| Compound | Space group | Case | Functional | Remark | Substitution energy [eV] |
|---|---|---|---|---|---|
| La2Ag3CuAl4 | #21 | barium dopant on a lanthanum site (Ba_La), 1 of 6 replaced | r²SCAN-L | doubtful: it includes the strain energy of another functional's geometry | 1.0 |
| Ga3Al4P4As3 | #160 | tellurium dopant on a phosphorus site (Te_P) (site 2 of 4), 1 of 12 replaced | optB88-vdW | doubtful: it includes the strain energy of another functional's geometry | 1.4 |